First-principles data

## Pd3Ir/Ru/Ir(111) at +2% strain, 50 °C
VASP (RPBE) results
d-band center: -2.15 eV
energy of the most favorable exchange with the second layer: 0.22 eV
E_ads(CO): -1.84 eV
frequency of the M–CO stretching mode for atop-bound CO: 486 cm-1
stretching frequency ν(C–O) for top-site CO: 2018 cm-1